ωB97M-V/SMD//B3LYP-D4 predicts that Ge–Sn bond cleavage in Ge(OH)₃-SnH₃ (a cluster model of GeSn) by HF in aqueous solution (3 further explicit waters, etchant at 1 mol/L, associative path) (remark: this method missed its lab check; the vibrations don't confirm a saddle) has a G_rel(TS2) at 25 °C (Ge–Sn bond rupture, isolated reactants = 0) of 131.0 kJ mol⁻¹.

ωB97M-V/C-PCM//B3LYP-D4 gives the aqueous cleavage of the Si-Br bond of Si(SiH3)3-Br (a cluster model of silicon after a halogen's etch) by water (helped by F⁻) (3 further explicit waters, etchant at 1 mol/L, associative path) (remark: this method missed its lab check; in ωB97M-V/SMD it lies below a neighboring minimum, so is no barrier from that side) a free energy of the second transition state (Si–Br bond breaking and 2 hydrogen transfers) with respect to the isolated reactants at 25 °C of -10.5 kJ mol⁻¹.

LC-ωPBE-D3(BJ)/SMD//B3LYP-D4 gives the cleavage of the Si–N bond by aqueous HF₂⁻ in the Si(CH₃)(OH)₂-NHSiH₃ cluster model of SiCN (3 further explicit waters, etchant at 1 mol/L, associative path) (remark: this method missed its lab check; in ωB97M-V/SMD it lies below a neighboring minimum, so is no barrier from that side) a G_rel(TS2) at 25 °C (Si–N bond rupture, isolated reactants = 0) of 19.6 kJ mol⁻¹.

ωB97M-V/C-PCM//B3LYP-D4 predicts that Ge–O bond breaking by HCl(aq) in the oxide of SiGe modeled as a Ge(OH)₂F-OSiH₃ cluster (3 further explicit waters, etchant at 1 mol/L, its parts already together, associative path) (remark: this method missed its lab check; in ωB97M-V/SMD it lies below a neighboring minimum, so is no barrier from that side) has a ΔG of TS2 vs. separated reactants (H transfer, 25 °C) of 12.2 kJ mol⁻¹.

PBE0-D3(BJ)/SMD//B3LYP-D4 gives NH₃-mediated hydrolytic cleavage of the Si–Si bond of the silicon model cluster Si(SiH₃)(OH)₂-SiH₃ in water (3 further explicit waters, etchant at 1 mol/L, associative path) (remark: this method missed its lab check; in ωB97M-V/SMD it lies below a neighboring minimum, so is no barrier from that side) a ΔG(TS2) vs. separated reactants (Si-Si breaks, H transfer, 25 °C) of 40.1 kJ mol⁻¹.

LC-ωPBE-D3(BJ)/SMD//B3LYP-D4 gives the aqueous scission of the germanium–oxygen bond in Ge(OH)₃-OGe(OH)₃ (a molecular model for GeO₂) by HF in the presence of H₃O⁺ (3 further explicit waters, etchant at 1 mol/L, its parts already together, associative path) (remark: this method missed its lab check; in ωB97M-V/SMD it lies below a neighboring minimum, so is no barrier from that side) a ΔG of TS2 vs. separated reactants (H transfer, 25 °C) of 21.7 kJ mol⁻¹.

LC-ωPBE-D3(BJ)/SMD//B3LYP-D4 gives the cleavage of the Si–Ge bond by aqueous HF₂⁻ in the SiH₂(GeH₃)-GeH₃ cluster model of SiGe (3 further explicit waters, etchant at 1 mol/L, associative path) (remark: this method missed its lab check; no saddle was found, so a constrained structure stands in for it) a G_rel(TS2) at 25 °C (Si–Ge bond rupture, isolated reactants = 0) of 100.4 kJ mol⁻¹.

LC-ωPBE-D3(BJ)/SMD//B3LYP-D4 predicts that the aqueous cleavage of the Si-N bond of Si(NH2)2F-NHSiH3 (a cluster model of silicon nitride) by HO2⁻ (keeping its O-O bond) (3 further explicit waters, etchant at 1 mol/L, associative path) (remark: this method missed its lab check; in ωB97M-V/SMD it lies below a neighboring minimum, so is no barrier from that side) has a ΔG of TS2 vs. separated reactants (H transfer, 25 °C) of 23.8 kJ mol⁻¹.

ωB97M-V/SMD//B3LYP-D4 predicts that the aqueous cleavage of the Sb-O bond of Sb(OH)2-OSb(OH)2 (a cluster model of the native oxide of a III-V compound of Sb) by H3PO4 (3 further explicit waters, etchant at 1 mol/L, associative path) (remark: this method missed its lab check; no saddle was found, so a constrained structure stands in for it) has a G_rel(TS2) at 25 °C (Sb–O bond rupture, isolated reactants = 0) of 13.3 kJ mol⁻¹.

ωB97M-V/SMD//B3LYP-D4 predicts that hydrolytic cleavage of the silicon–oxygen bond of the SiO₂ model compound Si(OSiH₃)(OH)₂-OSiH₃ facilitated by aqueous H₃PO₄ (3 further explicit waters, etchant at 1 mol/L, associative path) (remark: this method missed its lab check; in ωB97M-V/SMD it lies below a neighboring minimum, so is no barrier from that side) has a G(TS2, 2 H transfers) − G(separated reactants) at 25 °C of 83.6 kJ mol⁻¹ and a relative Gibbs energy of TS3 (Si-O scission and H transfer, 25 °C, separated reactants = 0) of 85.4 kJ mol⁻¹.

DLPNO-CCSD(T)/CBS//B3LYP-D4 plus ωB97M-V/SMD solvation predicts that Si–O bond rupture in SiH₃-OH on reaction with H₃PO₄ in aqueous medium (3 further explicit waters, etchant at 1 mol/L, associative path) (remark: this method missed its lab check; no saddle was found, so a constrained structure stands in for it) has a G_rel(TS2) at 25 °C (Si–O bond rupture, isolated reactants = 0) of 34.0 kJ mol⁻¹.

r²SCAN-D4/SMD//B3LYP-D4 predicts that Si–Si bond scission by aqueous HF₂⁻ in Si(GeH₃)(SiH₃)(OH)-SiH₃ (SiGe cluster model) (3 further explicit waters, etchant at 1 mol/L, associative path) (remark: this method missed its lab check; no saddle was found, so a constrained structure stands in for it) has a ΔG(separated reactants → TS2) for Si–Si bond cleavage at 25 °C of 70.4 kJ mol⁻¹.

ωB97M-V/C-PCM//B3LYP-D4 gives neutral aqueous hydrolysis of Ge(OH)₂F–SiH₃ (a cluster mimicking SiGe) at the Ge–Si bond (3 further explicit waters, in pure water, associative path) (remark: this method missed its lab check; in ωB97M-V/SMD it lies below a neighboring minimum, so is no barrier from that side) a G_rel(TS2) at 25 °C (Ge–Si bond rupture, isolated reactants = 0) of 186.9 kJ mol⁻¹.

ωB97M-V/C-PCM//B3LYP-D4 predicts that the reaction of H₂O₂ with In(OH)F(H₂O)–OIn(OH)₂(H₂O) (model compound for In₂O₃) in water that cleaves the In–O linkage but not the reagent's O–O bond (3 further explicit waters, etchant at 1 mol/L, a path on which the metal first binds the new group) (remark: this method missed its lab check; in ωB97M-V/SMD it lies below a neighboring minimum, so is no barrier from that side; includes the metal's uptake of water; the metal may hold too few waters; forms with a further bridge, which can be much lower, were left out) has a ΔG of TS2 vs. separated reactants (H transfer, 25 °C) of -64.5 kJ mol⁻¹.

ωB97M-V/C-PCM//B3LYP-D4 gives the aqueous cleavage of the Si-O bond of Si(OH)3-OAs(OH)2 (a cluster model of arsenic-doped oxide) by water (3 further explicit waters, in pure water, associative path) (remark: this method missed its lab check; in ωB97M-V/SMD it lies below a neighboring minimum, so is no barrier from that side) a ΔG of TS2 vs. separated reactants (H transfer, 25 °C) of 71.8 kJ mol⁻¹.

r²SCAN-D4/SMD//B3LYP-D4 predicts that F⁻-induced Ge-Ge bond breaking in GeH(GeH₃)F-GeH₃ (a germanium cluster model) in water (3 further explicit waters, etchant at 1 mol/L, associative path) (remark: this method missed its lab check; in ωB97M-V/SMD it lies below a neighboring minimum, so is no barrier from that side) has a Gibbs energy of the second transition state relative to the separated reactants (Ge-O forms and Ge-Ge breaks, 25 °C) of 118.7 kJ/mol.

ωB97M-V/SMD//B3LYP-D4 gives the aqueous cleavage of the Si-O bond of SiF3-OSi(OH)3 (a cluster model of SiO2) by NH2O⁻ (3 further explicit waters, etchant at 1 mol/L, associative path) (remark: this method missed its lab check; in ωB97M-V/SMD it lies below a neighboring minimum, so is no barrier from that side) a Gibbs energy of the Si–O bond-forming transition state (TS2) at 25 °C measured from the reactants at infinite separation of -67.1 kJ mol⁻¹ and a Gibbs energy ΔG of transition state 3 (hydrogen transfer step) with respect to infinitely separated reactants at 25 °C of -68.1 kJ mol⁻¹.

r²SCAN-D4/SMD//B3LYP-D4 gives the aqueous oxidation of the Ge-Si bond of Ge(SiH3)F2-SiH3 (a cluster model of SiGe) by peracetic acid (3 further explicit waters, etchant at 1 mol/L, multistep oxidation) (remark: this method missed its lab check; no saddle was found, so a constrained structure stands in for it) a G_rel(TS2) at 25 °C (Ge–Si bond rupture, isolated reactants = 0) of 61.3 kJ mol⁻¹.

ωB97M-V/C-PCM//B3LYP-D4 predicts that the aqueous cleavage of the Ge-F bond of [GeF5-F]²⁻ by water (helped by HF) (3 further explicit waters, etchant at 1 mol/L, dissociative path) (remark: this method missed its lab check; no saddle was found, so a constrained structure stands in for it; continuum solvation is poor at so high a charge) has a Gibbs energy of the Ge–O bond-forming transition state (TS2) at 25 °C measured from the reactants at infinite separation of 86.6 kJ mol⁻¹.

r²SCAN-D4/SMD//B3LYP-D4 predicts that aqueous-phase HF attack cleaving the B–O linkage of a B(OH)₂-OSi(OH)₃ cluster representing borosilicate glass (3 further explicit waters, etchant at 1 mol/L, associative path) (remark: this method missed its lab check; in ωB97M-V/SMD it lies below a neighboring minimum, so is no barrier from that side) has a ΔG of TS2 vs. separated reactants (H transfer, 25 °C) of 20.0 kJ mol⁻¹.

ωB97M-V/SMD//B3LYP-D4 gives the aqueous cleavage of the Ge-Ge bond of Ge(GeH3)(OH)2-GeH3 (a cluster model of germanium) by water (helped by F⁻) (3 further explicit waters, etchant at 1 mol/L, direct path with no adduct) (remark: this method missed its lab check; in ωB97M-V/SMD it lies below a neighboring minimum, so is no barrier from that side) a ΔG of TS2 vs. separated reactants (H transfer, 25 °C) of 112.4 kJ mol⁻¹.

PBE0-D3(BJ)/SMD//B3LYP-D4 predicts that the hydrolysis of the Si–C bond of Si(CH₃)₂(OH)-CH₃ (a low-k organosilicate cluster model) in aqueous solution (3 further explicit waters, in pure water, dissociative path) (remark: this method missed its lab check; no saddle was found, so a constrained structure stands in for it) has a relative free energy ΔG of transition state 2 (Si–O bond making accompanied by 3 H transfers) at 25 °C with the separated reactants taken as zero of 118.6 kJ mol⁻¹.

DLPNO-CCSD(T)/CBS//B3LYP-D4 plus ωB97M-V/SMD solvation gives the aqueous cleavage of the Si-O bond of Si(CH3)3-OSiH3 (a cluster model of a low-k organosilicate) by HF2⁻ (3 further explicit waters, etchant at 1 mol/L, associative path) (remark: this method missed its lab check; in ωB97M-V/SMD it lies below a neighboring minimum, so is no barrier from that side) a free-energy change from the separated reactants to the second transition state (Si–O bond scission accompanied by hydrogen transfer) at 25 °C of 76.3 kJ mol⁻¹.

ωB97M-V/C-PCM//B3LYP-D4 gives the hydrolytic cleavage of the Si–N bond of Si(OH)₂-NH in the cyclic silicon nitride cluster Si(OH)₂NH(SiH₂NH) by aqueous acid (H₃O⁺) (3 further explicit waters, etchant at 1 mol/L, associative path) (remark: this method missed its lab check; in ωB97M-V/SMD it lies below a neighboring minimum, so is no barrier from that side) a free-energy change from the separated reactants to the second transition state (Si–N bond scission accompanied by hydrogen transfer) at 25 °C of -34.6 kJ mol⁻¹.

DLPNO-CCSD(T)/CBS//B3LYP-D4 plus ωB97M-V/SMD solvation gives the hydrolysis of the Si–O bond of Si(CH₃)₂F-OSiH₃ (a low-k organosilicate cluster model) in aqueous solution (3 further explicit waters, in pure water, associative path) (remark: this method missed its lab check; in ωB97M-V/SMD it lies below a neighboring minimum, so is no barrier from that side) a free-energy change from the separated reactants to the second transition state (Si–O bond scission accompanied by hydrogen transfer) at 25 °C of 99.8 kJ mol⁻¹.

ωB97M-V/C-PCM//B3LYP-D4 gives the aqueous cleavage of the Si-N bond of Si(NHSiH3)2(OH)-NHSiH3 (a cluster model of silicon nitride) by NH3 (3 further explicit waters, etchant at 1 mol/L, associative path) (remark: this method missed its lab check; in ωB97M-V/SMD it lies below a neighboring minimum, so is no barrier from that side) a G_rel(TS2) at 25 °C (Si–N bond rupture, isolated reactants = 0) of 94.5 kJ mol⁻¹.

ωB97M-V/C-PCM//B3LYP-D4 predicts that the cleavage of the Ge–Si bond by aqueous OH⁻ in the GeH(SiH₃)F-SiH₃ cluster model of SiGe (3 further explicit waters, etchant at 1 mol/L, associative path) (remark: this method missed its lab check; no saddle was found, so a constrained structure stands in for it) has a Gibbs energy of the second transition state relative to the separated reactants (Ge-O forms and Ge-Si breaks, 25 °C) of 137.6 kJ/mol.

ωB97M-V/SMD//B3LYP-D4 gives the aqueous etch step in which H2O cleaves the Ge-Ge bond of GeH(GeH₃)(SiH₃)-GeH₃ (cluster model of SiGe) (3 further explicit waters, in pure water, direct path with no adduct) (remark: this method missed its lab check; in ωB97M-V/SMD it lies below a neighboring minimum, so is no barrier from that side) a free-energy change from the separated reactants to the second transition state (Ge–O bond scission accompanied by hydrogen transfer) at 25 °C of 159.0 kJ mol⁻¹.

r²SCAN-D4/SMD//B3LYP-D4 gives the cleavage of the Si–O bond by aqueous HF₂⁻ in the Si(OSiH₃)₃-OSiH₃ cluster model of SiO₂ (3 further explicit waters, etchant at 1 mol/L, associative path) (remark: this method missed its lab check; the vibrations don't confirm a saddle) a ΔG of TS2 vs. separated reactants (H transfer, 25 °C) of 39.4 kJ mol⁻¹.

ωB97M-V/SMD//B3LYP-D4 gives Zr–N bond scission by HF(aq) in the Zr(OH)₃-NHZr(OH)₃ cluster model of an oxidized Zr nitride surface (3 further explicit waters, etchant at 1 mol/L, a path on which the metal first binds the new group) (remark: this method missed its lab check; no saddle was found, so a constrained structure stands in for it; includes the metal's uptake of water; the metal may hold too few waters; forms with a further bridge, which can be much lower, were left out) a G_rel(TS2) at 25 °C (Zr–N bond rupture, isolated reactants = 0) of -126.9 kJ mol⁻¹.

LC-ωPBE-D3(BJ)/SMD//B3LYP-D4 gives Ge–Si bond oxidation in Ge(SiH₃)(OH)₂-SiH₃ (SiGe cluster model) by aqueous HOCl (3 further explicit waters, etchant at 1 mol/L, multistep oxidation) (remark: this method missed its lab check; in ωB97M-V/SMD it lies below a neighboring minimum, so is no barrier from that side) a ΔG of TS2 vs. separated reactants (H transfer, 25 °C) of 51.6 kJ mol⁻¹.

ωB97M-V/SMD//B3LYP-D4 gives Ge–O bond cleavage in Ge(OH)₃-OGe(OH)₃ (a cluster model of GeO₂) by HF in aqueous solution (3 further explicit waters, etchant at 1 mol/L, associative path) (remark: this method missed its lab check; in ωB97M-V/SMD it lies below a neighboring minimum, so is no barrier from that side) a ΔG of TS2 vs. separated reactants (H transfer, 25 °C) of 12.2 kJ mol⁻¹.